Simulation summary

r²SCAN predicts that the niobium vanadium boride NbV7B8 (C2) has a volume of 9.3 Å³ per atom.